First-principles data

Task: estimate the HSE06 result for a Li–Mg defect pair (Li_i–Mg_Si) in α-quartz SiO2 (lowest-energy configuration for each charge state) (remark: the spin is unsure; the supercell may bias an open shell's anisotropy; not checked against measurements).
Answer: strain derivative of the defect formation energy, dE_f/dε, for biaxial tension in the (001) plane, q = +1, EF at the VBM -90 meV/%, rate of change of the formation energy with uniaxial-stress tensile strain along [100], q = +1, Fermi energy at the valence band edge, lowest value over orientations -66 meV/% and maximum strain derivative of the defect formation energy over orientations, uniaxial tension along [100], charge state +1, Fermi level at the VBM 1 meV/%